Calculations on Nd4O4Se3 (Amm2) with r2SCAN yield a powder d of 27.3 pm/V, a largest d with pump and harmonic polarised alike of 48.7 pm/V and a Miller ratio of 0.109 pm/V. With HSE06 + SOC, we obtain for p-type transport in monoclinic SiAs a Seebeck coefficient at 600 K (doping 1e+18 per cm³) of 596 μV/K, a Seebeck coefficient at 600 K (doping 1e+19 per cm³) of 397 μV/K, a Seebeck coefficient at 600 K (doping 1e+20 per cm³) of 196 μV/K and a Seebeck coefficient at 600 K (doping 1e+21 per cm³) of 35 μV/K. With r²SCAN + SOC, we obtain for free carriers (electrons) in CaGeF6 (R-3) a Seebeck coefficient at 300 K (doping 1e+18 per cm³) of -444 μV/K, a Seebeck coefficient at 300 K (doping 1e+19 per cm³) of -250 μV/K, a Seebeck coefficient at 300 K (doping 1e+20 per cm³) of -90 μV/K and a Seebeck coefficient at 300 K (doping 1e+21 per cm³) of -21 μV/K. Calculations on the zinc vanadium oxide Zn2V3O8 (C2/m) (temperature: 300 K) with r²SCAN+U yield a lattice thermal conductivity within one 100 nm grain (a) of 2.6 W/(m K), a lattice thermal conductivity within one 100 nm grain (b) of 3.4 W/(m K) and a lattice thermal conductivity within one 100 nm grain (c) of 4.2 W/(m K).